First-principles data

Within SCAN, ZrAl2PbO6 (#155) (on the lattice of BaAl2ZrO6) is found to have a theoretical VBM–CBM gap of 2.60 eV. PbHfCs4Cl12 (#166) was studied in GGA-PBEsol, where its theoretical lowest direct bandgap equals 1.650 eV. Within GGA-PBE, YNiSi (Pnma) is found to have a net spin moment of 0.00 μB per atom. Within GGA-PBEsol, ZnBeSTe (#8) (+0.8% biaxial strain in the (001) plane) is found to have an average electron effective mass of 0.46 m_0. Within GGA-PBE, Mg2ZnO3 (C2/m) (-1.5% biaxial strain in the (001) plane) is found to have a theoretical lowest direct bandgap of 3.184 eV. Si3C (#160) was studied in LDA (VWN), where its DOS within ~0.2 eV of EF equals 0.231 states/eV per atom and its mean Fermi speed equals 8.201 10⁵ m/s. Sn5Pb5S6Te4 (#8) was studied in GGA-PBEsol, where its a-axis length equals 30.55 angstrom, its lattice parameter b equals 4.273 angstrom, its unit-cell edge length c equals 8.635 angstrom, its crystal density equals 6.929 g/cm3, its ⟨dNN⟩ equals 2.882 angstrom and its cell angle beta (conventional cell) equals 97.32 °. In4PAs2Sb (Pmm2) was studied in GGA-PBEsol, where its crystal density equals 5.457 g/cm3, its ⟨dNN⟩ equals 2.617 angstrom, its a-axis length equals 4.341 angstrom, its lattice parameter b equals 8.717 angstrom, its unit-cell edge length c equals 6.127 angstrom and its ⟨dNN⟩ (In site, 4-fold coordination) equals 2.663 angstrom. Hg2SeTe (#160) was studied in SevenNet-l3i5 (machine-learned potential), where its atomic volume equals 34.0 Å³/atom. Cu4ClI3 (#8) was studied in GFN1-xTB (tight binding), where its atomic volume equals 27.5 Å³/atom. ScMg2SbO2 (#139) (at 4 GPa) was studied in GGA-PBEsol, where its DOS within ~0.2 eV of EF equals 0.025 states/eV per atom. Within GGA-PBE, Fe3Pt6Ni2Ag (C2/m) (+2.4% biaxial strain in the (010) plane) is found to have a distance from Ni to its farthest first-shell neighbor of 2.862 angstrom and an out-of-plane strain ε⊥ for the (010) orientation of -1.687 %. Within LDA, V2Ti4CN (#164) is found to have an atomic volume of 12.3 Å³/atom. Within GGA-PBEsol, Ga4As3Sb (Amm2) (on the lattice of Ga4P3Sb) is found to have a lowest q = 0 optical phonon frequency ν_opt (minus sign if imaginary) of 28.89 1/cm. AlGaY2N4 (#10) was studied in GGA-PBEsol, where its atomic volume equals 11.5 Å³/atom. Li2TaNbO6 (R-3) (+3% uniaxial strain along [0001]) was studied in MACE-MPA-0+D3(BJ) (machine-learned potential), where its atomic volume equals 10.9 Å³/atom.